Relaxed structures from a DFT study of Mg on C's site next to Sn on C's site in C (Fd-3m)

They can include metastable forms, forms that only their symmetry keeps from distorting, and reference structures, such as a clean host or a free molecule. Many lattices were held, and may come from another functional. Learned potentials proposed many of the starting structures, and made any amorphous part.

A supercell with the defect (214 C, 1 Mg and 1 Sn atoms, charge -2), relaxed in r2SCAN:
216
Lattice="0 0 10.6793 0 -10.6793 0 10.6793 0 0" pbc="T T T"
C 4.085 -6.765 0.268
C 0.434 -10.233 0.443
C 4.005 -10.233 0.432
C 7.57 -10.238 0.44
C 2.219 -8.461 0.439
C 5.817 -8.486 0.426
C 9.323 -8.474 0.442
C 0.388 -6.732 0.422
C 5.777 -4.884 0.448
C 7.564 -3.109 0.445
C 4.07 -2.992 0.356
C 2.218 -1.31 0.437
C 5.806 -1.301 0.428
C 9.327 -1.321 0.448
C 7.562 -6.675 0.45
C 9.338 -4.894 0.45
C 0.413 -3.084 0.474
Sn 2.488 -5.097 0.706
C 3.104 -9.354 1.324
C 6.692 -9.36 1.33
C 10.209 -9.362 1.338
C 1.276 -7.608 1.347
C 4.937 -7.631 1.261
C 8.451 -7.573 1.339
C 10.216 -5.781 1.339
C 8.447 -3.999 1.34
C 4.895 -3.872 1.3
C 3.098 -2.175 1.317
C 6.686 -2.2 1.333
C 10.198 -2.191 1.336
C 1.319 -0.432 1.333
C 4.897 -0.433 1.327
C 8.446 -0.44 1.335
C 6.675 -5.78 1.352
C 1.172 -3.844 1.501
Mg 3.884 -6.255 2.108
C 3.857 -4.45 2.072
C 2.212 -10.233 2.225
C 5.787 -10.234 2.221
C 9.332 -10.242 2.229
C 0.406 -8.486 2.224
C 3.991 -8.487 2.212
C 7.589 -8.484 2.23
C 9.336 -6.676 2.231
C 7.56 -4.889 2.232
C 5.799 -3.075 2.215
C 9.323 -3.103 2.236
C 0.413 -1.301 2.235
C 3.999 -1.315 2.218
C 7.564 -1.324 2.224
C 2.047 -6.766 2.304
C 5.874 -6.715 2.29
C 0.377 -4.858 2.283
C 2.137 -2.994 2.289
C 1.314 -9.358 3.122
C 4.895 -9.351 3.116
C 8.461 -9.358 3.118
C 6.721 -7.611 3.121
C 10.219 -7.569 3.124
C 8.45 -5.785 3.128
C 6.668 -3.998 3.114
C 3.082 -3.873 3.113
C 4.893 -2.203 3.112
C 8.442 -2.218 3.121
C 3.107 -0.433 3.117
C 6.673 -0.441 3.115
C 10.214 -0.435 3.12
C 3.04 -7.632 3.157
C 1.279 -5.792 3.156
C 10.185 -3.998 3.157
C 1.292 -2.146 3.152
C 5.155 -5.983 3.382
C 0.431 -10.236 4.013
C 4.001 -10.234 4.006
C 7.566 -10.24 4.008
C 2.206 -8.487 4.037
C 5.793 -8.476 4.014
C 9.341 -8.46 4.012
C 0.411 -6.669 4.038
C 7.584 -6.683 4.022
C 2.229 -4.886 3.997
C 5.827 -4.903 4.048
C 9.32 -4.889 4.033
C 0.427 -3.098 4.022
C 3.997 -3.076 4.018
C 7.558 -3.113 4.008
C 2.209 -1.302 4.025
C 5.783 -1.326 4.002
C 9.336 -1.334 4.01
C 4.072 -6.714 4.097
C 3.11 -9.36 4.912
C 6.678 -9.355 4.899
C 10.23 -9.345 4.9
C 1.323 -7.566 4.91
C 4.902 -7.612 4.942
C 8.461 -7.568 4.905
C 3.131 -5.781 4.897
C 6.718 -5.773 4.938
C 10.215 -5.785 4.919
C 1.333 -4.001 4.896
C 4.894 -3.999 4.889
C 8.448 -4.003 4.912
C 3.114 -2.201 4.905
C 6.672 -2.222 4.892
C 10.226 -2.221 4.908
C 1.328 -0.434 4.909
C 4.895 -0.441 4.894
C 8.452 -0.448 4.898
C 2.22 -10.238 5.789
C 5.788 -10.24 5.786
C 9.343 -10.237 5.788
C 0.44 -8.459 5.791
C 4.01 -8.486 5.81
C 7.568 -8.458 5.788
C 2.23 -6.675 5.783
C 5.803 -6.683 5.803
C 9.343 -6.677 5.8
C 0.444 -4.892 5.79
C 4.012 -4.89 5.78
C 7.593 -4.895 5.812
C 2.226 -3.109 5.783
C 5.788 -3.113 5.777
C 9.344 -3.112 5.793
C 0.441 -1.334 5.791
C 4.004 -1.324 5.784
C 7.565 -1.337 5.785
C 1.334 -9.354 6.669
C 4.897 -9.359 6.682
C 8.456 -9.347 6.676
C 3.119 -7.574 6.672
C 6.685 -7.568 6.682
C 10.232 -7.568 6.677
C 1.338 -5.785 6.672
C 4.907 -5.785 6.671
C 8.469 -5.785 6.689
C 3.121 -4 6.667
C 6.692 -4.003 6.667
C 10.238 -4.004 6.682
C 1.336 -2.223 6.675
C 4.901 -2.218 6.662
C 8.458 -2.225 6.678
C 3.116 -0.44 6.667
C 6.678 -0.447 6.672
C 10.233 -0.447 6.678
C 2.223 -8.475 7.543
C 5.813 -4.889 7.539
C 4.016 -3.103 7.542
C 2.229 -1.321 7.547
C 0.443 -10.239 7.563
C 4.01 -10.242 7.552
C 7.568 -10.237 7.563
C 5.792 -8.46 7.561
C 9.346 -8.458 7.566
C 0.445 -6.682 7.556
C 4.011 -6.676 7.556
C 7.58 -6.677 7.563
C 2.231 -4.894 7.558
C 9.349 -4.899 7.569
C 0.451 -3.118 7.571
C 7.574 -3.112 7.563
C 5.791 -1.334 7.556
C 9.348 -1.338 7.567
C 3.119 -9.362 8.429
C 1.335 -7.6 8.416
C 4.904 -7.569 8.439
C 3.119 -5.781 8.436
C 6.699 -5.785 8.435
C 10.226 -5.784 8.447
C 4.938 -3.998 8.405
C 3.116 -2.191 8.418
C 6.688 -2.22 8.445
C 4.9 -0.435 8.435
C 10.232 -9.353 8.452
C 6.679 -9.344 8.45
C 8.457 -7.568 8.453
C 1.349 -4.009 8.459
C 8.462 -4.004 8.458
C 10.24 -2.228 8.459
C 1.334 -0.445 8.45
C 8.458 -0.447 8.453
C 2.224 -10.233 9.333
C 5.793 -10.236 9.331
C 9.344 -10.239 9.342
C 0.437 -8.468 9.336
C 4.005 -8.486 9.306
C 7.571 -8.458 9.339
C 2.203 -6.731 9.287
C 5.818 -6.668 9.31
C 9.336 -6.682 9.344
C 0.442 -4.918 9.341
C 4.064 -4.858 9.276
C 7.57 -4.892 9.342
C 2.254 -3.083 9.311
C 5.803 -3.098 9.325
C 0.447 -1.337 9.346
C 4.016 -1.3 9.312
C 7.572 -1.334 9.34
C 9.352 -3.118 9.35
C 1.223 -5.951 10.123
C 3.282 -3.844 10.07
C 4.902 -9.358 10.214
C 8.449 -9.353 10.233
C 1.329 -9.348 10.228
C 3.128 -7.607 10.177
C 6.689 -7.566 10.223
C 10.195 -7.6 10.234
C 4.936 -5.791 10.178
C 8.451 -5.785 10.237
C 6.677 -4 10.231
C 10.239 -4.009 10.248
C 1.34 -2.22 10.238
C 8.455 -2.223 10.234
C 4.932 -2.144 10.19
C 3.114 -0.431 10.218
C 6.689 -0.433 10.227
C 10.23 -0.445 10.233
